DFT results

Mn substituting for Sc at the Σ5 (310)[001] symmetric tilt grain boundary in L12 Al3Sc, 0.95 solute atoms per nm² / DFT-PBEsol (remark: not checked against measurements) / most-stable-site segregation energy, bulk Al3Sc same-site reference, negative when bound: -0.41 eV